Task: estimate the HSE06 result for iridium on a lattice site (Ir_C) in carbon (Fd-3m, no. 227) (charge 0, spin 1/2, about C3v symmetry, nucleus: C with 4 C at 1.50 to 1.56 Å and 1 Ir at 2.50 Å, 2.5 Å from the atom with the most spin, mean of 3 alike).
Answer: smallest-magnitude principal value of the ¹³C hyperfine tensor -14.3 MHz, ¹³C hyperfine tensor eigenvalue with the second-largest absolute value -16.1 MHz, largest-magnitude principal value of the ¹³C hyperfine tensor -16.8 MHz and core-polarization correction to the ¹³C Fermi-contact hyperfine coupling 2.10 MHz

Task: estimate the HSE06 result for an oxygen dopant on a carbon site neighboring a germanium dopant on a silicon site (O_C–Ge_Si) in 4H-silicon carbide (P6_3mc, no. 186) (4H polytype, charge +1, spin 1/2, on the hexagonal site of C and the quasi-cubic site of Si, about Cs symmetry, nucleus: C with 3 Si at 1.87 to 1.88 Å and 1 Ge at 1.93 Å, 1.93 Å from the atom with the most spin, mean of 2 alike).
Answer: smallest-magnitude principal value of the ¹³C hyperfine tensor 3.14 MHz, ¹³C hyperfine tensor eigenvalue with the second-largest absolute value 3.47 MHz, largest-magnitude principal value of the ¹³C hyperfine tensor 14.7 MHz and core-polarization correction to the ¹³C Fermi-contact hyperfine coupling -2.77 MHz